a Ta4N5(100) [I4/m]/Ag3Sn(001) [Pmmn] junction was studied in r2SCAN+rVV10, where its work per unit area to separate the interface into two free surfaces equals 1.63 J/m^2, its shortest interatomic distance across the interface equals 2.28 Å and its ΔΦ (Ta4N5 relative to Ag3Sn) equals -1.01 eV.
a NaLuS2(10-14) [R-3m]/KBiS2(10-11) [R-3m] junction was studied in r2SCAN+rVV10, where its work per unit area to separate the interface into two free surfaces equals 0.391 J/m^2, its shortest interatomic distance across the interface equals 2.76 Å and its interface dipole equals 0.439 eV.
Cu(001) on SnO(001) (litharge structure) was studied in r2SCAN+rVV10 (remark: this method failed a lab check: a work of adhesion's change between two substrates), where its reversible work per unit area to separate the interface into two free surfaces equals 1.29 J/m^2, its work of adhesion Wad (at most 2γ_metal) equals 1.29 J/m^2 and its contact angle θ equals 111 °.
Within r2SCAN+rVV10, Fm-3m NaBr(100) on Cmme Pb2OClF(010) is found to have a work per unit area to separate the interface into two free surfaces of 0.288 J/m^2, a shortest interatomic distance across the interface of 2.70 Å and an interface dipole of -0.220 eV.
an AgLaOS(001) [P4/nmm]/BaSnO3(100) [Pm-3m] junction was studied in r2SCAN+rVV10, where its work per unit area to separate the interface into two free surfaces equals 1.48 J/m^2, its shortest interatomic distance across the interface equals 2.53 Å and its interface dipole equals -1.19 eV.
Within r2SCAN+rVV10, a RbN3(100) [I4/mcm]/CdSe(10-10) [P63mc] junction is found to have a work per unit area to separate the interface into two free surfaces of 0.307 J/m^2, a shortest interatomic distance across the interface of 2.38 Å and an interface dipole of -1.17 eV.
Within r2SCAN+rVV10, a HfGe2(010) [Cmcm]/NiSi(011) [Pnma] junction, fit 4 is found to have a work per unit area to separate the interface into two free surfaces of 2.71 J/m^2, a shortest interatomic distance across the interface of 2.42 Å and a ΔΦ (HfGe2 relative to NiSi) of -0.389 eV.
a Fe3C(011) [Pnma]/MgAs4(100) [P41212] junction was studied in r2SCAN+rVV10 (remark: this method failed a lab check: work of separation), where its work per unit area to separate the interface into two free surfaces equals 1.47 J/m^2.
Within r2SCAN+rVV10, a VIr3(111) [Pm-3m]/Er(0001) [P63/mmc] junction is found to have a work per unit area to separate the interface into two free surfaces of 4.44 J/m^2, a shortest interatomic distance across the interface of 2.65 Å and a ΔΦ (VIr3 relative to Er) of 2.04 eV.
a LiF(100) [Fm-3m]/BaHfN2(001) [P4/nmm] junction was studied in r2SCAN+rVV10, where its work per unit area to separate the interface into two free surfaces equals 0.542 J/m^2, its shortest interatomic distance across the interface equals 2.17 Å and its interface dipole equals 1.03 eV.
Pm-3m RuAl(110) on P63/mmc Nb2GaC(0001), fit 2 was studied in r2SCAN+rVV10, where its work per unit area to separate the interface into two free surfaces equals 5.23 J/m^2, its shortest interatomic distance across the interface equals 2.55 Å and its ΔΦ (RuAl relative to Nb2GaC) equals 0.106 eV.
Within r2SCAN+rVV10, a MoS2(0001) [P63/mmc]/InPS4(100) [I-4] junction is found to have a work per unit area to separate the interface into two free surfaces of 0.187 J/m^2, a shortest interatomic distance across the interface of 3.32 Å and an interface dipole of 0.0549 eV.
a V2GaC(0001) [P63/mmc]/Cu(110) [Fm-3m] junction, fit 2 was studied in r2SCAN+rVV10, where its work per unit area to separate the interface into two free surfaces equals 4.08 J/m^2, its shortest interatomic distance across the interface equals 2.43 Å and its ΔΦ (V2GaC relative to Cu) equals 0.357 eV.
Within r2SCAN+rVV10, I4/mmm In(001) on Pnma Ru2Si(001) is found to have a work per unit area to separate the interface into two free surfaces of 2.35 J/m^2, a shortest interatomic distance across the interface of 2.58 Å and a ΔΦ (In relative to Ru2Si) of -0.667 eV.
Within r2SCAN+rVV10, the interface between Cr(110) and TaN-ended ε-TaN-structured TaN(11−21) is found to have a reversible work per unit area to separate the interface into two free surfaces of 3.49 J/m^2, a work of adhesion Wad (at most 2γ_metal) of 3.49 J/m^2, a contact angle θ of 83.5 ° and an interlayer distance at the interface of 2.07 Å.
R-3m RbPrSe2(10-14) on I-42d CuBS2(101), fit 2 was studied in r2SCAN+rVV10, where its work per unit area to separate the interface into two free surfaces equals 0.888 J/m^2, its shortest interatomic distance across the interface equals 2.33 Å and its interface dipole equals -1.24 eV.